DFT results

1. SrAu5 (P6/mmm, #191), neutral v_Au (6-fold site), gold-rich, 36 atoms/cell: SevenNet-0 (machine-learned potential) defect formation energy 0.30 eV
2. Ni4AuCuSn2 (R-3m, #166), neutral Au_Ni (next to 1 Au, 3 Cu, 6 Ni and 4 Sn), 32-atom supercell, elemental reference states: WC (remark: doubtful: it includes the strain energy of another functional's geometry) defect formation energy 0.70 eV
3. CuZnS2 (P3m1, #156), neutral Cu_Zn, in-plane strain: +2% biaxial, plane: (0001), cell size: 36 atoms, μi = μi(pure element): PET-MAD-S 1.6 (machine-learned potential) defect formation energy 1.47 eV
4. ordered In0.25Ga0.75Se0.75S0.25 (P3m1, #156), neutral In_Se (site 3 of 3), 32-atom supercell, elemental reference states: PBE+D3(BJ) defect formation energy 2.70 eV
5. TiSn2S4Se2 (P-3m1, #164), neutral v_S (next to 3 Sn), 36-atom supercell, elemental reference states: PET-OMat-S+D3(BJ) (machine-learned potential) defect formation energy 2.13 eV
6. ZrO2 (P42/nmc, #137), neutral Zr_i, zirconium-rich, 24 atoms/cell: rSCAN (remark: doubtful: it includes the strain energy of another functional's geometry) defect formation energy 3.26 eV
7. ordered Ga0.2Al0.8As0.6Sb0.4 (Cm, #8), neutral Al_i, 30-atom supercell, elemental reference states: RPBE (remark: doubtful: it includes the strain energy of another functional's geometry) defect formation energy 2.98 eV
8. ZnS (Cm, #8), neutral v_Zn (site 5 of 5), zinc-rich, 30 atoms/cell: PET-OMat-S (machine-learned potential) defect formation energy 3.91 eV
9. BeSO4 (I-4), neutral O vacancy, 30-atom cell, from the pure elements: MACE-MPA-0 (machine-learned potential) defect formation energy 3.25 eV
10. NbSiC2 (P63mc, #186), neutral Si_Nb, 32-atom supercell, elemental reference states: DFT-PBE defect formation energy -0.11 eV
11. ordered In0.5Al0.5N (P3m1, #156), neutral v_Al (site 2 of 2), 32-atom supercell, elemental reference states: PET-OMat-S (machine-learned potential) defect formation energy 8.41 eV
12. ordered TiTe0.25S0.75 (P-6m2, #187), neutral v_S (site 1 of 2), 32-atom supercell, elemental reference states: PET-OMat-S (machine-learned potential) defect formation energy 4.04 eV
13. CdSnO3 (R32), neutral O vacancy (4-fold site), 30-atom cell, from the pure elements: DFT-r2SCAN defect formation energy 3.85 eV
14. ordered W0.5Mo0.5Se2 (P-6m2, #187), neutral v_Se (next to 3 Mo), 24-atom supercell, elemental reference states: PBE+D3(BJ) defect formation energy 3.17 eV
15. chalcopyrite MgSiAs2 (I-42d, #122), neutral v_Mg, 32-atom supercell, elemental reference states: DFT-PBEsol defect formation energy 3.12 eV
16. SnSi4CGe4 (Cm, #8), neutral v_Si (site 4 of 4), 30-atom supercell, elemental reference states: DFT-PBEsol defect formation energy 1.47 eV
17. ordered Zr0.5Ti0.5Se2 (P2/m, #10), neutral Zr_i, in-plane strain: +2.4% biaxial, plane: (100), cell size: 24 atoms, μi = μi(pure element): DFT-r2SCAN (remark: doubtful: it includes the strain energy of another functional's geometry) defect formation energy -1.69 eV
18. rutile VO2, neutral Va_V, oxygen-rich, 24 atoms/cell: DFT (LDA) defect formation energy -2.93 eV
19. ordered Hf0.5Zr0.5N (P4/nmm, #129), neutral Hf_Zr, 32-atom supercell, elemental reference states: PET-OMAD-S (machine-learned potential) defect formation energy 0.06 eV
20. RbMgBO3 (P63/mmc, #194), neutral v_Rb, 36-atom supercell, elemental reference states: DFT-r2SCAN defect formation energy 3.45 eV
21. ordered ZnS0.5Se0.5 (Cm, #8), neutral v_Zn (site 1 of 6), 36-atom supercell, elemental reference states: DFT-PBEsol defect formation energy 3.22 eV
22. ThRhAl (P31m, #157), neutral v_Rh (next to 6 Al and 3 Th), 27-atom supercell, elemental reference states: DFT-PBEsol defect formation energy 3.43 eV
23. C15 HfZn2, neutral v_Hf, zinc-rich, 24 atoms/cell: DFT-PBEsol defect formation energy 0.99 eV
24. HfZr2N3 (P-3m1, #164), neutral v_N (next to 6 Zr), 24-atom supercell, elemental reference states: PET-MAD-S 1.6 (machine-learned potential) defect formation energy 2.99 eV
25. ordered HgS0.25Te0.75 (Pmm2, #25), neutral Te_S, 32-atom supercell, elemental reference states: DFT (LDA) (remark: doubtful: it includes the strain energy of another functional's geometry) defect formation energy 0.23 eV
26. Mg2Zn5O7 (R3m, #160), neutral Li_i, 42-atom supercell, elemental reference states: r²SCAN+D4 defect formation energy -0.15 eV
27. CaSbAsO6 (P312, #149), neutral Cu_i, 27-atom supercell, elemental reference states: revTPSS (remark: doubtful: it includes the strain energy of another functional's geometry) defect formation energy 3.38 eV
28. MgZn5Se3Te3 (P3m1, #156), neutral Mg_Te (next to 3 Mg and 1 Zn), 36-atom supercell, elemental reference states: PET-OMat-S (machine-learned potential) defect formation energy 3.57 eV
29. ordered Ga0.2Al0.8P0.8As0.2 (Cm, #8), neutral v_Al (site 4 of 4), 30-atom supercell, elemental reference states: DFT-PBE defect formation energy 4.77 eV
30. BiSb3SeTe5 (Cm, #8), neutral Se_Te (site 4 of 5), 30-atom supercell, elemental reference states: r²SCAN+D3(BJ) defect formation energy -0.12 eV
31. Al7AsSb6 (R3m, #160), neutral v_Al (site 2 of 7), 42-atom supercell, elemental reference states: MACE-MPA-0 (machine-learned potential) defect formation energy 2.27 eV
32. ordered Hf0.5Zr0.5GeO4 (I-4, #82), neutral v_Ge (site 1 of 2), 24-atom supercell, elemental reference states: DFT-PBEsol defect formation energy 11.32 eV